DFT results

* C (space group Fd-3m), S on C's site next to Si on C's site, charge -1, spin 1/2, about Cs symmetry, nucleus: C with 3 C at 1.45 to 1.53 Å and 1 S at 1.72 Å, 2.98 Å from the atom with the most spin, mean of 2 alike: PBEsol on HSE06 geometries carbon-13 contact hyperfine coupling 2.05 MHz, anisotropic ¹³C HFC A_aniso (A∥ = A_iso + 2A_aniso) 1.81 MHz, spin density integrated over the atom's Voronoi cell 0.019 electrons
* 4H-SiC, As_Si–Sc_Si complex, 4H polytype, charge +1, spin 1/2, on the hexagonal site of Si and the quasi-cubic site of Si, about Cs symmetry, nucleus: C with 3 Si at 1.86 to 1.88 Å and 1 Sc at 2.16 Å, with the most spin: r2SCAN on HSE06 geometries (remark: in a test radical the isotropic part was over 25% off the all-electron value) carbon-13 contact hyperfine coupling 96.9 MHz, anisotropic ¹³C HFC A_aniso (A∥ = A_iso + 2A_aniso) 52.6 MHz